1. VCrCoIr (No. 47): r²SCAN magnetization M 0.00 μB/atom
2. Zr2CoPt (Pmc21): r²SCAN magnetization M 0.00 μB/atom
3. EuF2 (Fm-3m): r²SCAN magnetization M 2.33 μB/atom
4. LiCe2HO3 (Immm): r²SCAN magnetization M 0.29 μB/atom
5. ScTi5Co6 (Immm): r²SCAN magnetization M 0.39 μB/atom
6. CrNiB3 (Cmcm): r²SCAN magnetization M 0.00 μB/atom
7. MoCrRuPt (No. 47): r²SCAN magnetization M 0.41 μB/atom
8. Li2Co(CO3)(SO4) (P21/m): r2SCAN+U magnetization M 0.00 μB/atom